First-principles data

Ca2Pt4Al3Si in P-4m2 by DFT (LDA) => electronic DOS in a window of about ±0.4 eV centered on the Fermi energy 0.487 states/eV per atom
BaYCu2Ge2 in P-3m1, neutral Ba-on-Y antisite, 24-atom cell by DFT (LDA) => electronic DOS in a window of about ±0.4 eV centered on the Fermi energy 0.581 states/eV per atom
9M-barium iridate by DFT-PBEsol => electronic DOS in a window of about ±0.4 eV centered on the Fermi energy 0.487 states/eV per atom, spin polarization near the Fermi level -9.75 %, largest single-site spin moment (m<sub>max</sub>) 0.445 μB
Sr3TaGa2O9 in P-3m1, neutral Ga vacancy, 30-atom cell by MS1 => electronic DOS in a window of about ±0.4 eV centered on the Fermi energy 0.685 states/eV per atom